{"formula": "inward migration of nitrogen at the Co/Si-terminated (100) surface of CoSi", "case": "the most weakly bound atom of an adsorbed layer of 5.1 N atoms/nm² (4 per cell), with the others left on the surface, from its most stable site on the surface to that up to 2.15 Å deep", "xc": "BEEF-vdW + harmonic transition-state theory on rescaled rev-vdW-DF2 geometries and vibrations", "remark": "not checked against measurements; metastable, as a structure with two adatoms bonded lies lower; the saddle leads to a state with a displaced host atom", "log10 of the rate constant in s⁻¹ (200 °C)": 4.2, "log10 of the rate constant in s⁻¹ (300 °C)": 5.8, "log10 of the rate constant in s⁻¹ (400 °C)": 6.9}
{"formula": "outward migration of nitrogen at the Si/Ti-terminated (210) surface of TiSi", "case": "axes b < c < a, the most weakly bound atom of an adsorbed layer of 10.3 N atoms/nm² (10 per cell), with the others left on the surface, from its most stable site up to 2.15 Å deep to that on the surface", "xc": "RPBE + harmonic transition-state theory on rescaled rev-vdW-DF2 geometries and vibrations", "remark": "not checked against measurements; the layer reconstructs the surface, and other reconstructions may be lower", "log10 of the rate constant in s⁻¹ (200 °C)": -5.7, "log10 of the rate constant in s⁻¹ (300 °C)": -2.4, "log10 of the rate constant in s⁻¹ (400 °C)": -0.1}
{"formula": "near-surface N diffusion into the Al-terminated Al3Ta(110) slab", "case": "1.4 N atoms/nm², from its most stable site up to 2.15 Å deep to that 2.15 to 5 Å deep", "xc": "rev-vdW-DF2 + harmonic transition-state theory", "remark": "not checked against measurements", "log10 of the rate constant in s⁻¹ (200 °C)": -0.7, "log10 of the rate constant in s⁻¹ (300 °C)": 1.7, "log10 of the rate constant in s⁻¹ (400 °C)": 3.3}
{"formula": "near-surface N migration away from the bulk at stepped Mo(321)", "case": "the most weakly bound atom of an adsorbed layer of 5.4 N atoms/nm² (3 per cell), with the others left on the surface, from its most stable site 2.15 to 4.3 Å deep to that up to 2.15 Å deep", "xc": "r2SCAN+rVV10 + harmonic transition-state theory on rescaled rev-vdW-DF2 geometries and vibrations", "remark": "not checked against measurements; a whole plane shifted sideways, so it may depend on the slab's size", "log10 of the rate constant in s⁻¹ (200 °C)": 0.2, "log10 of the rate constant in s⁻¹ (300 °C)": 2.5, "log10 of the rate constant in s⁻¹ (400 °C)": 4.0}
{"formula": "amorphous phase of HfSiO4", "case": "reaction Si-O + CH3OH → Si-OCH3 + H-O of one molecule with one Si-O bond, at one 1.62 Å bond picked as typical, with the attacked Si bonded to 4 O, and the leaving O to 2 Si at an angle of 133° to the bond", "xc": "transition-state theory on r2SCAN+rVV10", "remark": "not checked against measurements; a learned potential made the glass; may be several orders of magnitude too high; the search is unsure in glasses with a metal; no tunnelling or back reaction", "log10 of the rate constant in s⁻¹ (once the molecule is beside the bond, 25 °C)": 1.2, "log10 of the rate per bond in s⁻¹ (in equilibrium with the gas at 1 bar, 25 °C)": -27.0}
{"formula": "amorphous phase of Zr2Al2O7", "case": "reaction Zr-O + H2 → Zr-H + H-O of one molecule with one Zr-O bond, at one 2 Å bond picked for a low product, with the attacked Zr bonded to 6 O, and the leaving O to 3 Zr at angles of 103° and 126° to the bond", "xc": "transition-state theory on r2SCAN+rVV10", "remark": "not checked against measurements; a learned potential made the glass; other bonds change too; may be several orders of magnitude too high; the search is unsure in glasses with a metal; includes the molecule's move from another atom, where it may react more easily; the attacked bond doesn't fully break; no tunnelling or back reaction", "log10 of the rate constant in s⁻¹ (once the molecule is beside the bond, 25 °C)": 4.3}
{"formula": "hydrogen-containing amorphous carbon (36 at.% H, cell formula C96H54)", "case": "reaction C-C + HBr → C-Br + H-C of one molecule with one C-C bond, at one 1.58 Å bond picked as typical, with the attacked C bonded to 2 H and 2 C, and the leaving C to 1 H and 3 C at angles of 101°, 106° and 113° to the bond", "xc": "transition-state theory on r2SCAN+rVV10", "remark": "not checked against measurements; the glass is a bond-switching model; may be several orders of magnitude too high; the highest of 2 saddles; no tunnelling or back reaction", "log10 of the rate constant in s⁻¹ (once the molecule is beside the bond, 25 °C)": -14.4, "log10 of the rate per bond in s⁻¹ (in equilibrium with the gas at 1 bar, 25 °C)": -35.9}
{"formula": "BPSG oxide with atomic ratios B/Si = 3/14 and P/Si = 2/14 (simulation cell Si28B6P4O75)", "case": "reaction Si-O + HCl → Si-Cl + H-O of one molecule with one Si-O bond, at one 1.6 Å bond picked for a low product, with the attacked Si bonded to 4 O, and the leaving O to 1 B and 1 Si at an angle of 140° to the bond", "xc": "transition-state theory on r2SCAN+rVV10", "remark": "not checked against measurements; the glass is a bond-switching model; may be several orders of magnitude too high; rough, as the saddle's unstable mode wasn't resolved; no tunnelling or back reaction", "log10 of the rate constant in s⁻¹ (once the molecule is beside the bond, 25 °C)": -21.0, "log10 of the rate per bond in s⁻¹ (in equilibrium with the gas at 1 bar, 25 °C)": -21.8}
{"formula": "O out-diffusion at the Si-terminated tetragonal WSi2(112) surface", "case": "the most weakly bound atom of an adsorbed layer of 4.8 O atoms/nm² (4 per cell), with the others left on the surface, from its most stable site 2.15 to 4.3 Å deep to that up to 2.15 Å deep", "xc": "r2SCAN+rVV10 + harmonic transition-state theory on rescaled rev-vdW-DF2 geometries and vibrations", "remark": "not checked against measurements; a lower route may have been missed", "log10 of the rate constant in s⁻¹ (200 °C)": 5.1, "log10 of the rate constant in s⁻¹ (300 °C)": 6.5, "log10 of the rate constant in s⁻¹ (400 °C)": 7.5}
{"formula": "inward diffusion of P at the W(110) surface", "case": "1.8 P atoms/nm², from its most stable site on the surface to that 2.15 to 4.3 Å deep", "xc": "r2SCAN+rVV10 + harmonic transition-state theory on rescaled rev-vdW-DF2 geometries and vibrations", "remark": "not checked against measurements; the saddle leads to a state with a displaced host atom", "log10 of the rate constant in s⁻¹ (200 °C)": -83.7, "log10 of the rate constant in s⁻¹ (300 °C)": -66.9, "log10 of the rate constant in s⁻¹ (400 °C)": -55.2}
{"formula": "amorphous phase of WO3", "case": "reaction W-O + H2S → W-SH + H-O of one molecule with one W-O bond, at one 1.7 Å bond picked for a low transition state, with the attacked W bonded to 4 O, and the leaving O to 1 W", "xc": "transition-state theory on r2SCAN+rVV10", "remark": "not checked against measurements; a learned potential made the glass; other bonds change too; its cells are open ones, with large voids; the search is unsure in glasses with a metal; includes the molecule's move from another atom, where it may react more easily; the attacked bond doesn't fully break; no tunnelling or back reaction", "log10 of the rate constant in s⁻¹ (once the molecule is beside the bond, 400 °C)": 9.0, "log10 of the rate constant in s⁻¹ (once the molecule is beside the bond, 900 °C)": 10.5}
{"formula": "H diffusing outward at the Cu(100) surface", "case": "the most weakly bound atom of an adsorbed layer of 10.2 H atoms/nm² (6 per cell), with the others left on the surface, from its most stable site up to 2.15 Å deep to that on the surface, no tunneling", "xc": "r2SCAN+rVV10 + harmonic transition-state theory on rescaled rev-vdW-DF2 geometries and vibrations", "remark": "not checked against measurements; a host atom moved far off its site; metastable, as a structure with another adatom moved lies lower; rough, as the saddle is mainly a motion of other atoms; the saddle leads to a state with another adatom moved; almost no barrier, so only a formal rate", "log10 of the rate constant in s⁻¹ (200 °C)": 13.0, "log10 of the rate constant in s⁻¹ (300 °C)": 13.1, "log10 of the rate constant in s⁻¹ (400 °C)": 13.1}
{"formula": "outward diffusion of S at the Nb(110) surface", "case": "1.6 S atoms/nm², from its most stable site up to 2.15 Å deep to that on the surface", "xc": "r2SCAN+rVV10 + harmonic transition-state theory on rescaled rev-vdW-DF2 geometries and vibrations", "remark": "not checked against measurements; a host atom moved far off its site", "log10 of the rate constant in s⁻¹ (200 °C)": 10.6, "log10 of the rate constant in s⁻¹ (300 °C)": 11.0, "log10 of the rate constant in s⁻¹ (400 °C)": 11.3}
{"formula": "N in-diffusion at the Si-terminated (011) surface of MnP-type RhSi", "case": "axes b < a < c, the most weakly bound atom of an adsorbed layer of 5.1 N atoms/nm² (4 per cell), with the others left on the surface, from its most stable site on the surface to that up to 2.15 Å deep", "xc": "rev-vdW-DF2 + harmonic transition-state theory", "remark": "not checked against measurements; metastable, as a structure with another adatom moved lies lower; the saddle leads to a state with another adatom moved", "log10 of the rate constant in s⁻¹ (200 °C)": -4.3, "log10 of the rate constant in s⁻¹ (300 °C)": -1.3, "log10 of the rate constant in s⁻¹ (400 °C)": 0.8}
{"formula": "outward diffusion of N at the Al-terminated γ-TiAl(110) surface", "case": "indices of the four-atom cell, 1.5 N atoms/nm², from its most stable site up to 2.15 Å deep to that on the surface", "xc": "r2SCAN+rVV10 + harmonic transition-state theory on rescaled rev-vdW-DF2 geometries and vibrations", "remark": "not checked against measurements; the slab may have a lower magnetic state", "log10 of the rate constant in s⁻¹ (200 °C)": -8.7, "log10 of the rate constant in s⁻¹ (300 °C)": -4.9, "log10 of the rate constant in s⁻¹ (400 °C)": -2.2}
{"formula": "outward migration of oxygen at the Co/Si-terminated (110) surface of CoSi2", "case": "1.2 O atoms/nm², from its most stable site up to 2.15 Å deep to that on the surface", "xc": "RPBE + harmonic transition-state theory on rescaled rev-vdW-DF2 geometries and vibrations", "remark": "not checked against measurements; a lower route may have been missed", "log10 of the rate constant in s⁻¹ (200 °C)": 5.5, "log10 of the rate constant in s⁻¹ (300 °C)": 6.8, "log10 of the rate constant in s⁻¹ (400 °C)": 7.7}